First-principles data

We ran r²SCAN on O vacancy with added N near the amorphous SiO2/amorphous InGaZnO4 interface (depth in a-InGaZnO4 = 0.8 Å, relative to interface 1) (remark: one site in one model; the glass itself may hold the carrier; includes a wider rearrangement of the stack; an unsure charge correction; the same calculation in HSE06 missed its lab check) and found that its Fermi level above the amorphous InGaZnO4 VBM at which charge states +5 and 0 have equal formation energy is 1.30 eV and its Fermi level above the amorphous InGaZnO4 VBM at which charge states +5 and -1 have equal formation energy is 1.31 eV. We ran HISS on O vacancy with added N near the amorphous Al2O3/amorphous InGaZnO4 interface (depth in a-InGaZnO4 = 1.5 Å, relative to interface 1) (remark: one site in one model; a metastable level in HSE06; the glass itself may hold the carrier; the defect moves or rebonds away from this site; a nearby site is lower; a lower state of another sort isn't counted; includes a wider rearrangement of the stack; the same calculation in HSE06 missed its lab check) and found that its Fermi level above the amorphous InGaZnO4 VBM at which charge states +4 and +3 have equal formation energy is 2.61 eV. We ran TASK on O-deficient site (V_O) with 2 F added, close to the a-HfO2/a-InGaZnO4 interface (depth in a-HfO2 = 5.7 Å, relative to interface 1) (remark: one site in one model; the glass itself may hold the carrier; includes a wider rearrangement of the stack; involves a charge at which the stack's own anions bond to each other; the same calculation in HSE06 missed its lab check) and found that its Fermi level above the amorphous InGaZnO4 VBM at which charge states +2 and 0 have equal formation energy is 0.31 eV.